Simulation summary

When SnS3 [P-3] is calculated with r2SCAN+rVV10, the magnetic moment per atom is 0.00 μB per atom.
When MoNbLiB6 [R3m] is calculated with HSE06, the theoretical energy band gap is 0.00 eV.
We ran r2SCAN+U on ZrScCoO5 [P2_1] and found that its magnetic moment per atom is 0.00 μB per atom.
When FeBiSr2O6 [C2/m] is calculated with r2SCAN+U, the magnetic moment per atom is 0.00 μB per atom.
When GdNi3O6 [P21/c] is calculated with r2SCAN+U, the maximum local magnetic moment is 6.86 μ_B, the magnetization is 1.00 T and the energy of the lowest non-ferromagnetic order relative to the ferromagnetic state is 2.2 meV per magnetic atom.
When LaYCu2Te5 [P2/m] (no spin) is calculated with r2SCAN+rVV10, the volume per atom is 26.4 Å^3/atom.
We ran r²SCAN on AlHfMn2 [Fm-3m] and found that its maximum local magnetic moment is 3.16 μ_B, its magnetization is 1.01 T, its magnitude of the spin polarization at the Fermi level is 39 % and its energy of the lowest non-ferromagnetic order relative to the ferromagnetic state is 34 meV per magnetic atom.
We ran r2SCAN+D4 on Lu2SiBr2 [P-3m1] and found that its volume per atom is 27.3 Å^3/atom.
We ran r2SCAN+rVV10 on As6F6 [R-3m] and found that its theoretical energy band gap is 1.55 eV.
When Cd2Mn3O8 [C2/m] is calculated with r²SCAN, the maximum local magnetic moment is 2.54 μ_B, the magnetization is 0.00 T and the energy of the lowest non-ferromagnetic order relative to the ferromagnetic state is -2 meV per magnetic atom.
When NiMnTi2Si2 [Pmn2_1] is calculated with r2SCAN+rVV10, the ρ_calc is 5.49 g/cm³, the energy above the convex hull of competing phases is 26 meV/atom, the E_coh per atom is 5.40 eV per atom and the DOS(E_F) is 0.47 per eV per atom.
We ran HSE06 on Na4Ga2S5 [P21/c] and found that its magnetic moment per atom is 0.00 μB per atom.
We ran r²SCAN on MoHf3N6 [Ibca] and found that its enthalpy of formation is -1.38 eV per atom.
We ran r2SCAN+U+rVV10 on InCoF7 [P2_1] and found that its volume per atom is 11.7 Å^3/atom.
When Mn2Li6ON2S(010) [Pc] is calculated with r²SCAN, the E_vac − E_VBM is 2.49 eV.
When Zr4C3 [C2/m] is calculated with r²SCAN, the volume per atom is 15.0 Å^3/atom.
When Ti2O [Pnnm] is calculated with r²SCAN, the enthalpy of formation is -1.99 eV per atom.
We ran r2SCAN+U+rVV10 on Ni2PdSnO5 [Pm] and found that its maximum local magnetic moment is 1.66 μ_B, its magnetization is 0.01 T, its magnitude of the spin polarization at the Fermi level is 7 % and its energy of the lowest non-ferromagnetic order relative to the ferromagnetic state is -82 meV per magnetic atom.
When MoFe3O6 [R-3] is calculated with r2SCAN+U, the volume per atom is 10.6 Å^3/atom.
We ran r²SCAN on SnAlF7 [P3_121] and found that its ρ_calc is 3.76 g/cm³, its energy above the convex hull of competing phases is 31 meV/atom and its E_coh per atom is 4.59 eV per atom.
We ran r2SCAN+U on Ru2MnO6 [P-31m] and found that its magnetic moment per atom is 0.11 μB per atom.
We ran r²SCAN on AlGaFe [Cm] and found that its shear modulus G is 74 GPa and its E is 184 GPa.
When ScFeZn4O7 [P6_3/mmc] is calculated with r2SCAN+U, the volume per atom is 11.7 Å^3/atom.
When FeBaN [Cmcm] is calculated with r²SCAN, the volume per atom is 22.8 Å^3/atom.
We ran r²SCAN on Co4Mn2Si(10-14) [R-3m] and found that its γ_surf is 2.10 J/m².
We ran r²SCAN on Cs2AgAu [I41/amd] and found that its theoretical energy band gap is 1.25 eV.
We ran r2SCAN+U on OsCrO4 [I4_1md] and found that its shear modulus G is 90 GPa and its E is 239 GPa.
When Y2WN4 [Pnma] is calculated with r²SCAN, the magnetic moment per atom is 0.00 μB per atom.
We ran r²SCAN on VTi3Li2N6 [Pm] and found that its ρ_calc is 3.73 g/cm³, its energy above the convex hull of competing phases is 24 meV/atom and its E_coh per atom is 5.69 eV per atom.
We ran r²SCAN on In2CuGeO6 [Pnma] and found that its maximum local magnetic moment is 0.65 μ_B, its magnetization is 0.00 T and its energy of the lowest non-ferromagnetic order relative to the ferromagnetic state is -4 meV per magnetic atom.
When ordered FeGe0.2Si0.8 [P2_12_12_1] is calculated with r²SCAN (remark: the magnetic order is undecided), the maximum local magnetic moment is 1.80 μ_B and the energy of the lowest non-ferromagnetic order relative to the ferromagnetic state is -1 meV per magnetic atom.
When AgNaF2(11-26) [R-3m] is calculated with r²SCAN, the γ_surf is 0.50 J/m².